With ωB97M-V/SMD//B3LYP-D4 with no outer waters, we obtain for the aqueous [Ba(C$_{2}$H$_{4}$NO$_{2}$)(H$_{2}$O)$_{8}$]⁺ ion (capped square antiprismatic, singlet, ligand bound by 1 carboxyl O; ligand, in any protonation state: glycinate) a Ba IAO atomic charge of 1.82 e, an IAO charge on the glycinate ligand of -0.73 e, a mean net charge per inner-sphere water molecule in the intrinsic atomic orbital basis of -0.01 e and a highest IAO charge on any H atom of 0.422 e.